Simulation summary

Sc5Nb (Pmm2)
functional: PBE
remark: doubtful: it includes the strain energy of another functional's geometry
formation energy: 0.09 eV per atom

tetragonal Hf2ZrTi2N5 (I4/mmm, #139)
functional: PET-OMat-S (machine-learned potential)
formation energy: -1.77 eV per atom